First-principles data

When Fe on Mo's site beside a vacancy of Te in free-standing monolayer 2H-MoTe2 is calculated with rev-vdW-DF2 (remark: a lower bound, as the guest's own compounds aren't counted; not checked against measurements), the formation energy at q = 0 under molybdenum-rich conditions with body-centered cubic iron as the Fe source is 3.18 eV and the formation energy at q = 0 under tellurium-rich conditions with body-centered cubic iron as the Fe source is 2.91 eV.
We ran r2SCAN+rVV10 on adjacent phosphorus substituents on two selenium sites of the same plane in free-standing monolayer 2H-WSe₂ (remark: a lower bound, as the guest's own compounds aren't counted; not checked against measurements) and found that its formation energy for q = 0, W-rich, with μ_P set by black P is 1.30 eV and its formation energy for q = 0, Se-rich, with μ_P set by black P is 2.92 eV.